Calculated properties

Formula	Space group	System	Theory	Result
Na2US3	C2/m	(010) surface, 5.9 Å film	DFT (r2SCAN)	computed minimum vertical band gap 0.920 eV
AgZnPO4	I-4	(100) surface, 10.2 Å film	r²SCAN+rVV10	computed minimum vertical band gap 2.473 eV
GaAl2PSb2(100) surface	#44	4.2 Å film	hybrid DFT (HSE06)	computed minimum vertical band gap 2.336 eV
Sb2SSeTe	#12	nanosheet, 3 layers	HSE06+D3(BJ)	computed minimum vertical band gap 0.395 eV
BaIn2Te4(100) surface	#97	16.9 Å film	DFT-PBEsol	computed minimum vertical band gap 1.014 eV
Be2Y2SiO7	P-421m	-	DFT-PBEsol	computed minimum vertical band gap 5.214 eV
LiPoO2Br	#11	-	hybrid DFT (HSE06)	computed minimum vertical band gap 4.470 eV
Ga2Al3AsSb4	#8	-	DFT-PBEsol	computed minimum vertical band gap 0.405 eV
Rb2NaIrBr6(11-20) surface	#164	11.0 Å film	DFT-PBEsol	computed minimum vertical band gap 1.482 eV
ZrSnTe4(110) surface	#74	8.4 Å film	HSEsol	computed minimum vertical band gap 0.248 eV
RaMg2S3(010) surface	#71	13.0 Å film	r²SCAN+D4	computed minimum vertical band gap 2.503 eV
InAl2NAs2	-	(11-20) surface slab, about 8 Å thick (on the ordered crystal's own axes), with P for the outermost As	HISS	computed minimum vertical band gap 2.020 eV
RbVCl6(010) surface	#12	10.3 Å film	hybrid DFT (HSE06)	computed minimum vertical band gap 2.026 eV
Na2HgF4	#12	-	hybrid DFT (HSE06)	computed minimum vertical band gap 4.530 eV
Pb2CdS3(001) surface	#71	18.2 Å film	HSEsol	computed minimum vertical band gap 1.421 eV
Cd2SeTe(010) surface	#26	7.7 Å film	HSE12s+SOC	computed minimum vertical band gap 1.716 eV
Sb6S4Te5	Cm	sheet, 2 layers	r²SCAN+D3(BJ)	computed minimum vertical band gap 0.703 eV
In3BiSe	P21/m	(010) surface, 8.9 Å film	hybrid DFT (HSE06)	computed minimum vertical band gap 0.555 eV
Ga4BP4Sb	-	(11-20) surface slab, about 8 Å thick (on the ordered crystal's own axes)	hybrid DFT (HSE06)	computed minimum vertical band gap 1.123 eV
Ga2TeS	#164	nanosheet, 1 layer	HSE06+D3	computed minimum vertical band gap 1.715 eV; hole effective mass (harmonic mean over directions) 0.184 m_e
Cd4S3Se(010) surface	#12	3.9 Å film	hybrid DFT (HSE06)	computed minimum vertical band gap 1.912 eV
Lu2Te3	R-3	(11-20) surface, 11.0 Å film	hybrid DFT (HSE06)	computed minimum vertical band gap 1.819 eV
Ba2Se3(001) surface	#2	19.5 Å film	DFT-PBEsol	computed minimum vertical band gap 1.569 eV
RbAuBr4(001) surface	#14	17.5 Å film	sX-LDA	computed minimum vertical band gap 1.892 eV